formula	space group	system	functional	remark	result
the reaction CHCHCHC* → CCHCHC* + H* on Ir(211)	-	-	rev-vdW-DF2	the barrier may be far too high, as the path may not begin at the reactant's lowest pose	C-H distance in the transition state (breaking bond) 1.47 Å; magnitude of the transition state's imaginary frequency (rigid slab) 821 cm-1; net Bader charge on the adsorbate in the transition state -0.65 e; zero-point correction to the forward barrier -0.17 eV
SiI₂OC(CH₃)(CHC(CH₃)(O))(ads) → SiIOC(CH₃)(CHC(CH₃)(O))(ads) + I(ads) on NiSi(111) (Ni/Si-terminated)	-	-	rev-vdW-DF2	not checked against measurements	reaction energy (each species adsorbed separately) -0.53 eV
clean Cu(111)	-	reaction Et2S → C2H5S* + C2H5* (Et2S = diethyl sulfide), surface cell area 0.88 nm²	r2SCAN+rVV10	not checked against measurements	reaction energy (from the separated reactants to the adsorbed products, with the surface annealed) -1.25 eV
a-InGaZnO (In:Ga:Zn = 2:1:3)	-	O atom (bonded to 1 In and 3 Zn; 2.91 Å from the defect) at interstitial H (charge -1; as H on metal; nearest metals Ga at 1.7 Å, Zn at 2.0 Å, Zn at 2.4 Å, Zn at 2.8 Å and Zn at 3.2 Å)	HSE06 on r2SCAN geometries	such values missed their lab check; a learned potential made the glass; usually not the lowest form at this charge; the sign means little, as η is near 1	quadrupole coupling C_Q of ¹⁷O -2.66 MHz
CH₂NH₂* dissociation to CH₂* + NH₂* on Si-terminated TiSi₂ (C54) (111)	-	-	optB88-vdW//rev-vdW-DF2	not checked against measurements	reaction energy (each species adsorbed separately) -0.54 eV
Si	-	interstitial copper atom adjacent to zinc on a lattice site (Cuᵢ–Zn_Si), charge 0, spin 1/2, about Cs symmetry, nucleus: Cu with 1 Zn at 2.32 Å and 7 Si at 2.52 to 2.89 Å, part of the defect, 2.53 Å from the atom with the most spin	PBEsol on HSE06 geometries	-	net spin on the atom (in its Voronoi cell) 0.047 electrons
α-cristobalite SiO₂(101) surface with 4.9 single silanol groups per nm²	-	band of the antisymmetric deformation of CH3 bonded to C (mixed with the antisymmetric deformation of CH3 bonded to O; 2 modes per cell) at the reacting site after the step O-H* + Si(nPr)(OMe)3 → O-Si(nPr)(OMe)2* + MeOH, 1.6 nm² surface cell	r2SCAN+rVV10	the product may have lower forms	share of the named motion in the band 45 %
MgO	Fm-3m	Ni on Mg's site, charge +2, no free-carrier scattering, 1e20 defects/cm³	PBEsol (partly with r2SCAN force constants) + T-matrix and Boltzmann transport	the same calculation in r2SCAN missed its lab check on dopants that give free carriers; the defect's scattering is probably a little low	mean phonon-defect scattering rate from the force-constant change alone (2 THz) 0.091 ns⁻¹; mean phonon-defect scattering rate from the force-constant change alone (3 THz) 0.42 ns⁻¹; mean phonon-defect scattering rate from the force-constant change alone (4 THz) 1.7 ns⁻¹; mean phonon-defect scattering rate from the force-constant change alone (6 THz) 28 ns⁻¹; mean phonon-defect scattering rate from the force-constant change alone (8 THz) 86 ns⁻¹; mean phonon-defect scattering rate from the force-constant change alone (12 THz) 150 ns⁻¹
oxidation of the Si–Ge bond in the SiGe cluster model Si(GeH₃)₂(OH)-GeH₃ by H₂O₂ in aqueous solution	-	with 3 extra water molecules treated explicitly, 1 mol L⁻¹ etchant, oxidation via a multistep mechanism	PBE0-D3(BJ)/SMD//B3LYP-D4	this method missed its lab check; in ωB97M-V/SMD it lies below a neighboring minimum, so is no barrier from that side	Gibbs energy of the first transition state relative to the separated reactants (Si-O forms and H transfer, 25 °C) 71.6 kJ/mol
gas-phase reaction Sb(NMe2)3 → Sb(NMe2)2 + NMe2	-	-	PBE0-D3(BJ)	-	Sb-N distance to the leaving ligand in the reactant 2.039 Å; total Wiberg-Mayer bond order to the leaving ligand 0.80; relaxed force constant of the bond that breaks 249 N/m; Bader charge on the leaving ligand in the reactant -0.53 e; electronic dissociation energy to unrelaxed fragments 254 kJ/mol
amorphous InGaZnO4 (cooled at 3 K/ps)	-	In atom (bonded to 6 O; 2.44 Å from the defect) at an O vacancy holding two H (charge +2; as one H on metal and a hydroxyl; the missing O was bonded to 2 In and 1 Zn; nearest metals In at 2.1 Å, Zn at 2.1 Å, In at 2.2 Å, Ga at 2.9 Å and Zn at 3.4 Å)	DFT (r2SCAN)	not checked against measurements; a learned potential made the glass; without the cell's charged background, about 0.2 eV higher per unit of positive charge; with the core hole its sign may differ	initial-state In 1s binding-energy shift (relative to its element's mean in the defect-free film) 0.04 eV; initial-state In 1s binding-energy shift (relative to the same atom without the defect) 0.40 eV
a-InGaZnO (In:Ga:Zn = 10:1:1)	-	O atom (bonded to 3 In and 1 Ga at 1.89 to 2.23 Å), sample 2, generated by quenching, no defect introduced	LAK on r2SCAN geometries	such values missed their lab check; a learned potential made the glass; the sign means little, as η is near 1	quadrupole coupling C_Q of ¹⁷O -1.64 MHz